Within r²SCAN+rVV10//rev-vdW-DF2, SiHI2 on Me-amd-precovered Co/Si-terminated CoSi(100) (3.2 Me-amd/nm²) (1.56 nm² cell, Me-amd: N,N'-dimethylacetamidinate) (remark: the same calculation in rev-vdW-DF2 missed its lab check on clean surfaces; the layer has a lower arrangement that the search missed; the slab's lower magnetic state isn't used; the clean surface's cell may differ in width) is found to have a ΔE_ads relative to the clean surface (positive = weaker adsorption) of 1.46 eV. SiH2Cl2 adsorbed on Ni-terminated δ-Ni2Si(100) (axes b < a < c) precovered with 5.7 CO per nm² (surface cell area 1.05 nm²) was studied in RPBE//rev-vdW-DF2 (remark: the same calculation in rev-vdW-DF2 missed its lab check on clean surfaces; the layer rearranges into a higher form than its reference, and a lower one may exist; an adsorbed state may be short-lived; it may split as it lands), where its ΔE_ads relative to the clean surface (positive = weaker adsorption) equals 0.92 eV. Within optB88-vdW//rev-vdW-DF2, HCO on Ru(0001) + 1.9 chd/nm² precoverage (1.59 nm² cell, chd: 1,3-cyclohexadiene) (remark: the same calculation in rev-vdW-DF2 missed its lab check on clean surfaces; an adsorbed state may be short-lived; the clean surface's cell may differ in width) is found to have a ΔE_ads relative to the clean surface (positive = weaker adsorption) of -0.05 eV. MoOCl4 adsorbed on the Si-terminated Mo3Si(110) surface pre-covered by 7.4 Cl nm⁻² (surface cell area 1.35 nm²) was studied in r²SCAN+rVV10//rev-vdW-DF2 (remark: the same calculation in rev-vdW-DF2 missed its lab check on clean surfaces; the layer rearranges into a higher form than its reference, and a lower one may exist; it binds differently on the clean surface), where its ΔE_ads relative to the clean surface (positive = weaker adsorption) equals 2.29 eV. Within rev-vdW-DF2, CH3O adsorbed on Ir(211) precovered with 1.6 (MeCp) per nm² (1.82 nm² cell) (remark: this method missed its lab check on clean surfaces; the clean surface's cell may differ in width) is found to have a ΔE_ads relative to the clean surface (positive = weaker adsorption) of 0.13 eV. Within rev-vdW-DF2, HCOO on Mo(110) in the presence of preadsorbed acac (2.3 ligands/nm²) (1.75 nm² cell, acac: acetylacetonate) (remark: this method missed its lab check on clean surfaces; the layer has a lower arrangement that the search missed; the clean surface's cell may differ in width) is found to have a ΔE_ads relative to the clean surface (positive = weaker adsorption) of 0.46 eV. Within optB88-vdW//rev-vdW-DF2, the Al(CH3)3/CoAl(110) adsorption system (Al/Co-terminated, 3.3 PF3/nm² preadsorbed) (surface cell area 0.91 nm²) (remark: the same calculation in rev-vdW-DF2 missed its lab check on clean surfaces; it may split as it lands; an adsorbed state may be short-lived) is found to have a ΔE_ads relative to the clean surface (positive = weaker adsorption) of 0.39 eV. Ni(iPr-dad)2 adsorbed on Ni/Si-terminated NiSi(111) precovered with 2.6 H per nm² (1.54 nm² cell, iPr-dad: 1,4-diisopropyl-1,4-diazabutadiene) was studied in rev-vdW-DF2 (remark: this method missed its lab check on clean surfaces; it binds differently on the clean surface), where its ΔE_ads relative to the clean surface (positive = weaker adsorption) equals 0.53 eV. Within rev-vdW-DF2, Rh(acac)(cod) adsorbed on Rh(111) precovered with 15.9 Zn per nm² (1.57 nm² cell, acac: acetylacetonate, cod: 1,5-cyclooctadiene) (remark: this method missed its lab check on clean surfaces; it binds differently on the clean surface) is found to have a ΔE_ads relative to the clean surface (positive = weaker adsorption) of 1.86 eV. AlCl3 adsorbed on Al-terminated RuAl(100) precovered with 1.9 chd per nm² (1.61 nm² cell, chd: 1,3-cyclohexadiene) was studied in RPBE//rev-vdW-DF2 (remark: the same calculation in rev-vdW-DF2 missed its lab check on clean surfaces; the clean surface's cell may differ in width), where its ΔE_ads relative to the clean surface (positive = weaker adsorption) equals 0.27 eV. atomic H adsorbed on Si-terminated CoSi2(111) precovered with 3.4 (EtCp) per nm² (surface cell area 1.49 nm²) was studied in RPBE//rev-vdW-DF2 (remark: the same calculation in rev-vdW-DF2 missed its lab check on clean surfaces; the layer has a lower arrangement that the search missed; the clean surface's cell may differ in width), where its ΔE_ads relative to the clean surface (positive = weaker adsorption) equals -0.10 eV. Within RPBE//rev-vdW-DF2, WO2Cl2 adsorbed on Si-terminated tetragonal WSi2(112) precovered with 12.9 O per nm² (1.24 nm² cell) (remark: the same calculation in rev-vdW-DF2 missed its lab check on clean surfaces; the surface itself rearranges; an adsorbed state may be short-lived; it may split as it lands; may include a further rebuilding of the surface; it binds differently on the clean surface) is found to have a ΔE_ads relative to the clean surface (positive = weaker adsorption) of 1.35 eV.